Computed values

Q: What does r2SCAN ΔSCF give for Al on Si's site next to O on N's site in β-Si3N4 (space group P63/m) (charge 0, on the N site with 3 Si at 1.73 Å, atom: N with 2 Si at 1.69 to 1.70 Å and 1 Al at 1.81 Å, 1.8 Å from the defect) (remark: such values missed their lab check)?
A: The N 1s binding energy shift with respect to the corresponding site in the pristine bulk is -0.76 eV, the N 1s core-level binding energy shift relative to the average over N sites in the perfect crystal is -0.66 eV, the initial-state N 1s binding-energy shift with respect to the corresponding site in the pristine crystal is -0.80 eV and the core-hole screening component of the nitrogen 1s XPS chemical shift vs. the same crystallographic site in the defect-free crystal is 0.04 eV.

Task: estimate the PBEsol ΔSCF on HSE06 geometries result for an O atom (bonded to 3 Al at 1.72 to 1.85 Å; 4.4 Å from the defect's centre; 5.1 Å into the amorphous Al2O3 from the interface at the Ga face (0001) of GaN) at an O vacancy (charge +2; 3.6 Å into the amorphous Al2O3 from the interface at the Ga face (0001) of GaN) in a stack of Al2O3/GaN(0001) stack (remark: atoms' shifts narrowly missed their lab check; one small model of the interface; the glass has partly ordered; includes a wider rearrangement of the stack).
Answer: O 1s binding energy shift with respect to the same atom without the defect 0.86 eV, initial-state component of the O 1s CLS vs. the same atom in the defect-free cell 0.82 eV and final-state contribution to the O 1s core-level shift relative to the same atom without the defect 0.04 eV

Q: What does r2SCAN-D4//ωB97X-D3(BJ) give for the gas-phase dissociative ionization e⁻ + BCl2(OEt) → BCl2 + OEt⁺ (rearranged) + 2 e⁻ (remark: not checked against measurements)?
A: The thermodynamic threshold energy at 0 K is 11.87 eV.

Task: estimate the r2SCAN-D4//ωB97X-D3(BJ) result for dissociative electron attachment to gas-phase Si(SiH3)Cl yielding Cl⁻ and Si(SiH3) (remark: not checked against measurements).
Answer: thermodynamic threshold energy at 0 K 0.72 eV

Task: estimate the HSE06 ΔSCF on r2SCAN+rVV10 geometries result for a surface O atom (bonded to 3 Ga; 1.9 Å below the surface's top heavy atom; one of 4 alike) of hydroxylated β-Ga2O3(010) at a terminal OH coverage of 5.8 nm⁻² and a bridging OH coverage of 5.8 nm⁻² (remark: its lab check passed, but had no case like this).
Answer: O 1s core ionization energy (vacuum-level reference, calibrated using one measured peak) 535.66 eV and ΔEB(O 1s) relative to the substrate line -0.10 eV

Q: What does CCSD(T)//ωB97X-D3(BJ) give for the gas-phase dissociative ionization e⁻ + TiCl3(NH2) → TiCl2(NH2) + Cl⁺ + 2 e⁻ (remark: not checked against measurements; some of this molecule's thresholds have a large triples correction)?
A: The thermodynamic threshold energy at 0 K is 17.01 eV.

Task: estimate the r2SCAN result for an O atom (bonded to 2 In and 2 Zn; 3.40 Å from the defect) at interstitial H (charge -1; as a hydroxyl; nearest metals Zn at 2.3 Å, Ga at 2.5 Å, In at 2.5 Å, Zn at 2.7 Å and Ga at 2.8 Å) in amorphous 4:1:1 indium-gallium-zinc oxide (remark: not checked against measurements; a learned potential made the glass; it may ionize in a larger cell; metals trap two of the electrons, and in HSE06 such forms are almost never as stable as charge +1; without the cell's charged background, about 0.2 eV higher per unit of positive charge; with the core hole its sign may differ).
Answer: initial-state oxygen 1s core-electron binding energy minus its mean value in the film without defects -0.24 eV and initial-state ΔBE(O 1s) vs. the same atom without the defect -0.28 eV

Q: What does scalar-relativistic ωB97M-V give for the lithium–indium neutral-atom pair in isolation (lowest state found, referenced to the free atoms) (remark: not checked against measurements)?
A: The potential energy of interaction with the atoms 0.1 Å apart is 9841.4 eV, the potential energy of interaction with the atoms 0.125 Å apart is 6783.6 eV, the potential energy of interaction with the atoms 0.15 Å apart is 4934.9 eV, the potential energy of interaction with the atoms 0.2 Å apart is 2931.4 eV, the potential energy of interaction with the atoms 0.25 Å apart is 1890.9 eV and the potential energy of interaction with the atoms 0.3 Å apart is 1259.8 eV.